Within r²SCAN, a Zn atom (bonded to 4 O; 3.54 Å from the defect) at interstitial H (charge -1; as H on metal; nearest metals Zn at 1.7 Å, Zn at 1.7 Å, Zn at 2.2 Å, Zn at 2.8 Å and Zn at 3.4 Å) in amorphous oxide of Ga and Zn in the atomic ratio 1:5 (remark: not checked against measurements; a learned potential made the glass; usually not the lowest form at this charge; without the cell's charged background, about 0.2 eV higher per unit of positive charge; with the core hole its sign may differ) is found to have an initial-state Zn 1s binding energy relative to the average for zinc in the defect-free film of -0.18 eV and an initial-state ΔBE(Zn 1s) vs. the same atom without the defect of -0.01 eV.